Task: estimate the r²SCAN result for gold-197 Mössbauer spectra of SrAuSn (C2/m, monoclinic).
Answer: quadrupole splitting ΔEQ of Au 1.79 mm/s, EFG tensor eigenvalue Vzz for Au 16.6 ×10²¹ V/m² and electric field gradient asymmetry η at the gold nucleus 0.32

Task: estimate the r2SCAN+rVV10 with HSE06 band edges result for S at the O position in β-tellurium dioxide (Wyckoff 8c, x = 0.21, y = 0.08, z = 0.67, in the chemical potential limit that most favors the defect) (remark: further charges may be stable).
Answer: E_form at the VBM (q = +3) -0.28 eV

Task: estimate the r2SCAN + SOC result for CoPt₂ (Immm, orthorhombic).
Answer: magnetic anisotropy constant K 6.03 MJ/m³, E_MCA 1.6 meV per magnetic atom, magnetocrystalline anisotropy field μ₀H_A 20 T, hardness parameter κ 3.59 and upper bound on (BH)_max 117 kJ/m³

Task: estimate the r2SCAN + SOC result for NaBaCrCl₆ (P312, trigonal).
Answer: m_orb(Cr) for M ∥ [1 0 −0.02] -0.018 μB and Cr orbital moment for magnetization along [120] -0.018 μB